Simulation summary

adsorbate-free Rh(111) surface, ordered monolayer of the thiol C12H23F3S (R-SH → RS* + ½ H2, R = 12,12,12-trifluorododecyl), packing density 4.6 molecules/nm², 2 per supercell by rev-vdW-DF2 (remark: this kind of calculation missed its lab check) → monolayer thickness (from the uncoated surface's top atom to the molecules', not counting H) 15.2 Å
hafnon (HfSiO₄), silicon-site silver by DD-RSH-CAM → zero phonon line (electron capture at charge -1) 5.21 eV, relaxation energy (electron capture at charge -1) 1.00 eV, mean phonon energy (electron capture at charge -1) 89 meV, lower bound on the Huang Rhys factor (electron capture at charge -1) 11.2, classical barrier to nonradiative capture (electron capture at charge -1) 4.45 eV, emission peak if radiative (electron capture at charge -1) 4.21 eV
Ga-doped Si₃Ge (P-4m2, 1.56% of Ge sites substituted, 1.9×10²⁰ cm⁻³), ordered alloy phase, periodic dopants in the neutral charge state, undoped r2SCAN lattice vectors, spin-orbit effects omitted by LAK on r2SCAN geometries (remark: not checked against measurements) → Fermi level below the valence band edge 0.111 eV, Fermi level below the conduction band edge 1.008 eV
1T-HfS₂, sulfur-site boron by r2SCAN+rVV10 → distance from the B atom to its nearest neighbour, Hf (charge -2) 2.23 Å, displacement of the B atom from the lattice site (charge -2) 0.25 Å, distance from the B atom to its nearest neighbour, Hf (charge -3) 2.20 Å, displacement of the B atom from the lattice site (charge -3) 0.25 Å
amorphous In-Zn-O with In:Zn = 1:5, O atom (bonded to 4 Zn; 3.27 Å from the defect) at an O vacancy (charge 0; the missing O was bonded to 4 Zn; nearest metals Zn at 1.7 Å, Zn at 1.8 Å, Zn at 1.9 Å, Zn at 2.1 Å and Zn at 3.2 Å) by HSE06 on r2SCAN geometries (remark: such values missed their lab check; a learned potential made the glass; it may ionize in a larger cell; the sign means little, as η is near 1) → quadrupole coupling C_Q of ¹⁷O -1.94 MHz
Cu diffusion along the coincidence interface of Rh(111) with Si-terminated 3C-SiC(111), 4:3 supercell match, relative rotation 30°, with the strain (0.7% and 0.7%) applied to SiC by DFT (r2SCAN) (remark: this method missed its lab check; an idealized interface; may depend on the cell's width) → activation energy in the easiest direction minus the bulk's -0.45 eV, activation energy in the easiest direction minus the bulk's, plus the segregation energy -0.69 eV
O_i in the interfacial region of SiO₂ on Si(110), depth of 4.8 Å in amorphous SiO₂ from interface 1, 2 Si neighbor(s) in charge state 0, 2 Si neighbor(s) in charge state -2 by hybrid DFT (HSE06) (remark: one site in one model; the defect moves or rebonds away from this site; its depth differs with its charge) → net spin moment (charge state -1) 1 μB, length of the O atom's shortest bond, to Si (charge state -1) 1.622 Å, intrinsic atomic orbital (IAO) charge of the O atom (charge state -1) -0.93 e, largest Hirshfeld spin of one atom, on O (charge state -1) 0.54 μB
parallel bilayer of MgCl2 on PtSe2 with its upper layer shifted 7/12 of the cell's long diagonal from AbC CaB stacking, commensurate cell strained to a common lattice, A/B/C lettering from the lowest plane up, upper case for anions, AbC AbC at a shift of 1/3 by r2SCAN+rVV10 (remark: not checked against measurements) → energy relative to AbC AbC stacking 3.48 meV per unit cell, interlayer spacing between the facing atomic planes 3.267 Å, electrostatic potential step (vacuum above minus below) 134.3 mV
gas-phase conversion of CrO₂Cl₂ to CrO₂ClI via protonolysis by HI with release of HCl by ωB97X-D3(BJ) → Cr-I distance (new bond in the first product) 2.45 Å, Cr-I Mayer bond order (new bond in the first product) 1.16, Hirshfeld charge on the Cr in the first product 0.63 e, H-Cl distance (new bond in the second product) 1.28 Å, H-Cl Mayer bond order (new bond in the second product) 0.99
α-cristobalite SiO₂(101) with 4.9 single Si-OH groups per nm², reaction O-Zr(C5H5)(NMe2)2* + NH3 → O-Zr(C5H5)(NH2)(NMe2)* + HNMe2 (co-reactant's ligand exchange; following O-H* + ZrCp(NMe2)3 → O-Zr(C5H5)(NMe2)2* + HNMe2; the grafted Zr is bonded to one O of the surface), in-plane supercell area 1.63 nm² by ωB97M-V//r2SCAN+rVV10 (remark: r2SCAN+rVV10 missed its lab check on barriers; a barrierless path may exist; a higher saddle may lie on the way; a lower path may exist; other bonds change too) → reverse barrier (largest rise from a minimum to a saddle) 0.41 eV
diamond cubic Si, platinum on a lattice site next to sulfur on a lattice site, charge -1, spin 1/2, about Cs symmetry, nucleus: Si with 4 Si at 2.36 to 2.37 Å, 3.83 Å from the atom with the most spin, mean of 2 alike by hybrid DFT (HSE06) (remark: this charge is never the stable one; the isotropic part lacks core polarization) → isotropic ²⁹Si hyperfine coupling a -42.3 MHz, axial ²⁹Si hyperfine coupling b (A∥ = a + 2b) -3.92 MHz
gaseous Mg(OH)(hfac), name: (hexafluoroacetylacetonato)(hydroxo)magnesium by ωB97M-V without VV10//ωB97X-D3(BJ) (remark: not checked against measurements) → mean static electronic polarizability 14.3 Å³
amorphous In-Zn-O with In:Zn = 2:1, O atom (bonded to 1 In and 2 Zn; 3.35 Å from the defect) at an O vacancy holding two H (charge +2; as one H on metal and a hydroxyl; the missing O was bonded to 4 In; nearest metals In at 1.9 Å, In at 2.4 Å, In at 2.5 Å, In at 2.9 Å and Zn at 3.5 Å) by DFT (r2SCAN) (remark: not checked against measurements; a learned potential made the glass; without the cell's charged background, about 0.2 eV higher per unit of positive charge; with the core hole its sign may differ) → initial-state O 1s binding-energy shift (relative to its element's mean in the defect-free film) -0.18 eV, initial-state O 1s binding-energy shift (relative to the same atom without the defect) 0.07 eV
c-CeO₂(100) (fluorite, Fm-3m, free-standing slab, 6 cation layers), surface loading of 1 HF for every 29 Å² of each face by HSE06 on r2SCAN+rVV10 geometries (remark: not checked against measurements; sensitive to the arrangement of H; the k-mesh can miss a band edge) → electron affinity (from the bulk band edge, mean of both faces) 4.83 eV
GaInZnO₄ (R3m), indium-site sodium, ordered approximant, 1×10²⁶ neutral defects/m³ by HSE06 (partly with r2SCAN force constants) + T-matrix and Boltzmann transport (remark: the same calculation in r2SCAN missed its lab check; the real, disordered material conducts heat much less well) → mean phonon-defect scattering rate from the force-constant change alone (0.5 THz) 0.11 ns⁻¹, mean phonon-defect scattering rate from the force-constant change alone (1 THz) 2.1 ns⁻¹, mean phonon-defect scattering rate from the force-constant change alone (1.5 THz) 15 ns⁻¹, mean phonon-defect scattering rate from the force-constant change alone (2 THz) 88 ns⁻¹, mean phonon-defect scattering rate from the force-constant change alone (3 THz) 93 ns⁻¹, mean phonon-defect scattering rate from the force-constant change alone (4 THz) 130 ns⁻¹
Mo adatom on the C11b MoSi₂(110) slab terminated by a plane of Mo and Si atoms, unreconstructed by PBEsol + transition-state theory with r2SCAN vibrations (remark: the same calculation in r2SCAN missed its lab check on pure metals' adatoms; its lowest form is Mo on Si's site plus Si adatom; this ideal face wouldn't be stable in equilibrium; may not be converged with the cell's size) → log10 of the surface mass-transport diffusivity δD in cm³/s at 100 °C (across [-110], stoichiometric crystal) -60.5, log10 of the surface mass-transport diffusivity δD in cm³/s at 300 °C (across [-110], stoichiometric crystal) -42.8, log10 of the surface mass-transport diffusivity δD in cm³/s at 400 °C (across [-110], stoichiometric crystal) -37.9
reaction Si2H6* + F* → SiH3SiH2* + HF* on Si-terminated PtSi(011) (axes b < a < c) precovered with 5.1 F per nm², slab cell with a surface area of 1.58 nm² by harmonic transition-state theory on RPBE//rev-vdW-DF2 (remark: the surface itself rearranges; only an estimate, as no saddle converged) → log10 of the backward rate constant in s⁻¹ (300 °C, per site at unit coverages) -3.0
Si-rich a-SiN:H with 13 at.% H (Si₅₂N₅₆H₁₆ model), reaction Si-H + H2 → Si-H + H2 of one molecule with one Si-H bond, avg. over 3 typical bond sites by r2SCAN+rVV10 (remark: barely checked against measurements; the glass is a bond-switching model; probably about 0.2 eV too low, to judge by coupled cluster on molecules) → transition-state energy (relative to the free gas and the empty glass) 2.53 eV, activation barrier (from the molecule's lowest state beside the bond) 2.41 eV
SiH₃CH₃(ads) → SiH₂CH₃(ads) + H(ads) on RhSi(011) (MnP structure, b < a < c), Si termination, Si precoverage 12.6 nm⁻², slab cell with a surface area of 1.58 nm² by harmonic transition-state theory on RPBE//rev-vdW-DF2 (remark: the search may have missed a lower arrangement of the layer) → log10 of the backward rate constant in s⁻¹ (300 °C, per site at unit coverages) 0.4, log10 of the reaction probability per collision from the gas (300 °C) -10.6
TiN(111), with a full layer of NH in the places of the next N, reaction N-H* + SiH3(NiPr2) → N-SiH3* + HNiPr2 (first ligand exchange), in-plane supercell area 0.93 nm² by RPBE//r2SCAN+rVV10 (remark: r2SCAN+rVV10 missed its lab check on barriers) → activation barrier (from the adsorbed state) 2.11 eV, transition-state energy (relative to the separated reactants) 2.64 eV, reverse barrier (from the adsorbed products) 2.58 eV, overall barrier (largest rise from any state to a later one, desorption included) 2.64 eV
H-covered Ge(111) with one adatom bound to each topmost Ge, etch step (*Ge)GeH2(OH) + H2O(g) → *GeH + GeH2(OH)2(g) (H2O breaking the last Ge-Ge back bond), A_cell = 1.25 nm² by r2SCAN+rVV10 (remark: its k-points omit Γ, so the gap may be too wide) → highest occupied level of the slab (before the step, relative to vacuum) -4.89 eV, lowest unoccupied level of the slab (before the step, relative to vacuum) -3.41 eV, highest occupied level of the slab (after the step, with any gaseous product gone, relative to vacuum) -4.69 eV
Al₇ScN₈ (Cm), aluminum-site boron, chemically ordered alloy, 4b site, 4 N neighbors, mean bond length 1.89 Å by hybrid DFT (HSE06) (remark: a charge may not be stable; the host's gap may be too narrow) → transition level below conduction band (0/-1) 0.01 eV
single interstitial Zn atom in a-Hf₄₁Si₁₁N₄₈, initial guess: largest voids, structure relaxed, mean across sites by DFT (r2SCAN) (remark: not checked against measurements; a learned potential made the glass) → solution energy (against bulk Zn) 0.81 eV
rutile GeO₂ (P4₂/mnm), germanium-site cadmium, charge -1, spin 1/2, about D2h symmetry, nucleus: Ge with 6 O at 1.87 to 1.91 Å, 5.76 Å from the atom with the most spin, mean of 2 alike by hybrid DFT (HSE06) (remark: the isotropic part lacks core polarization) → isotropic ⁷³Ge hyperfine coupling a 1.18 MHz, axial ⁷³Ge hyperfine coupling b (A∥ = a + 2b) -0.02 MHz
hexagonal La2O3 (P-3m1), N on O's site, net spin 0 μB at charge +7 and 1 μB at charge +6, in a metastable form at charge +7 by DD-r2SCAN (remark: it has rearranged away from the named sites; a lower electronic state was found; one charge is never the lowest (negative U); an unsure charge correction; such values missed their lab check) → relaxation energy (charge +7, from the geometry of charge +6) 1.42 eV, Huang Rhys factor (charge +7, from the geometry of charge +6) 38, effective phonon energy (charge +7, along the +7/+6 configuration coordinate) 33 meV, relaxation energy (charge +6, from the geometry of charge +7) 1.68 eV, Huang Rhys factor (charge +6, from the geometry of charge +7) 43, effective phonon energy (charge +6, along the +7/+6 configuration coordinate) 36 meV
ZnF₂(110) slab, ligand transfer F* + SiCl(CH3)3 → Cl* + SiF(CH3)3, which hands Cl to a top Zn atom (originally bonded to 5 F), 1.65 nm² slab cell by rev-vdW-DF2//r2SCAN+rVV10 (remark: not checked against measurements) → adsorption energy before reaction (negative if bound) -0.89 eV, reaction energy (from the separated reactants to the separated products) -0.45 eV, reaction energy (from the separated reactants to the adsorbed products, before desorption) -0.97 eV, desorption energy of the gaseous product 0.51 eV, reaction energy (from the separated reactants to the separated products, in the surface's lowest form found) -0.65 eV
amorphous Ga-Zn-O with Ga:Zn = 1:1, O atom (bonded to 2 Ga and 1 Zn at 1.86 to 2.01 Å), pristine, quenched model 3 by r2SCAN with semicore states (remark: such values missed their lab check; a learned potential made the glass) → quadrupole coupling C_Q of ¹⁷O -4.94 MHz
wurtzite AlN (P63mc), Ca on Al's site next to Ga on Al's site, charge +1, spin 1, about C1 symmetry, nucleus: Ca with 5 N at 2.16 to 2.86 Å, part of the defect, 2.22 Å from the atom with the most spin by r2SCAN on HSE06 geometries → net spin on the atom (in its Voronoi cell) 0.096 electrons
sapphire (Al₂O₃), oxygen-site chlorine next to aluminum-site gallium, charge +2, spin 1/2, about C1 symmetry, nucleus: Al with 6 O at 1.83 to 1.98 Å, 1.94 Å from the atom with the most spin by hybrid DFT (HSE06) (remark: the sign means little, as η is near 1) → quadrupole coupling eQVzz/h of ²⁷Al 2.89 MHz, field-gradient asymmetry η 1
clean β-Mo₂N (001) surface, ordered monolayer of the thiol C18H38S (R-SH → RS* + ½ H2, R = octadecyl), packing density 3.69 molecules/nm², 2 per supercell by rev-vdW-DF2 (remark: r2SCAN+rVV10's magnetism here may be an artefact) → number of gauche bonds in the tails 0 per cell, mean number of bonds to the surface 3 per molecule, mean bond length from the molecule's S to the surface's Mo 2.57 Å
bare θ-TaN(0001), ending in Ta, surface Ta atom (bonded to 3 N, and to 2 C and 2 O of the adsorbate; 0.1 Å above the adsorbate-free surface's top heavy atom) beside reacted Mo(CO)6 (split into C5MoO5 (on Ta) and CO (on Ta)), adsorbed at an areal density of 1.12/nm² by r2SCAN ΔSCF on r2SCAN+rVV10 geometries (remark: its lab check passed, but had no case like this; the surface is metastable, as it has a lower form; other products may be lower) → core-level Ta 4f7/2 binding-energy shift (relative to the substrate's own line) -0.27 eV, initial-state part of the Ta 4f7/2 shift (relative to the substrate's own line) 0.10 eV, final-state (screening) part of the Ta 4f7/2 shift (relative to the substrate's own line) -0.37 eV
reaction AlH2(hfac)* → AlH2* + hfac* on Al/Cu-terminated η2-CuAl(001) (axes b < c < a), hfac: hexafluoroacetylacetonate by harmonic transition-state theory on RPBE//rev-vdW-DF2 (remark: only an estimate, as no saddle converged) → log10 of the forward rate constant in s⁻¹ (200 °C) 1.1, log10 of the forward rate constant in s⁻¹ (300 °C) 3.2, log10 of the forward rate constant in s⁻¹ (400 °C) 4.7, log10 of the backward rate constant in s⁻¹ (300 °C, per site at unit coverages) 8.0, log10 of the reaction probability per collision from the gas (300 °C) -2.1